Task: estimate the N12-SX result for the (110) face of ordered ZnSe0.5Te0.5 (#122) (18.6 Å thin film) (remark: doubtful: it includes the strain energy of another functional's geometry).
Answer: E_surf 0.3 J m-2

Q: What does PBEsol give for Sr2RuCuO6 (I4/m)?
A: The frequency of the lowest Γ-point optical mode (negative values denote imaginary frequencies) is 113.4 cm^-1.